We ran PBE+D3(BJ) on Bi2S3 in R-3m (-1% uniaxial strain along [11-20]) and found that its strain energy per atom is 0.625 meV/atom and its uniaxial stress (+ tensile, − compressive) is -0.725 GPa.

When intermetallic Ti2TaWAl8 in Imm2 (-0.75% uniaxial strain parallel to [100]) is calculated with PET-OMat-S (machine-learned potential), the strain energy per atom is 0.307 meV/atom and the uniaxial stress (+ tensile, − compressive) is -0.828 GPa.

When intermetallic Rh3Co7 in P3m1 (biaxially strained by +1% in the (0001) plane) is calculated with PBEsol (remark: doubtful), the strain energy per atom is 3.606 meV/atom.

We ran PBE on HfZrO4 in I41/a (+1% uniaxial strain along [001]) and found that its strain energy per atom is 0.770 meV/atom and its uniaxial stress (+ tensile, − compressive) is 2.398 GPa.

When a two-dimensional structure of tin selenide SnSe2 (-1.2% in-plane uniaxial strain perpendicular to the shortest lattice vector) is calculated with PBE, the strain energy per atom is 1.117 meV/atom and the 2D uniaxial stress σ (positive in tension) is -0.684 N/m.

We ran PBEsol on LaBrCl2 in Pm (+3% uniaxial strain along [100]) and found that its strain energy per atom is 2.417 meV/atom and its uniaxial stress (+ tensile, − compressive) is 0.933 GPa.

When SiO2 in P6222 (+2% biaxial strain in the (0001) plane) is calculated with BKS (force field), the strain energy per atom is 5.303 meV/atom and the mean in-plane stress σ∥ (positive = tensile) is 3.078 GPa.

When TiCoGe in P-62m (+2.4% biaxial strain in the (11-20) plane, other dimensions held) is calculated with PET-OMat-S (machine-learned potential), the strain energy per atom is 17.39 meV/atom and the mean in-plane stress σ∥ (positive = tensile) is 7.958 GPa.

We ran HSE06 on SiGe in Pmma (+2.4% uniaxial strain parallel to [001]) (remark: doubtful: it includes the strain energy of another functional's geometry) and found that its strain energy per atom is 10.02 meV/atom.

When La2ScIn9 in P-3m1 (+1% biaxial strain in the (0001) plane) is calculated with SevenNet-l3i5 (machine-learned potential), the strain energy per atom is 1.022 meV/atom and the mean in-plane stress σ∥ (positive = tensile) is 0.621 GPa.

When a sheet of WSSe (-0.8% biaxial strain in its plane) is calculated with PBEsol, the strain energy per atom is 2.162 meV/atom and the average in-plane stress σ2D (+ tensile, − compressive) is -1.395 N/m.

When Sn3Ge3N8 in Pm (-3% biaxial strain in (001), no Poisson relaxation) is calculated with PET-OMat-S+D3(BJ) (machine-learned potential), the strain energy per atom is 21.73 meV/atom and the mean in-plane stress σ∥ (positive = tensile) is -9.161 GPa.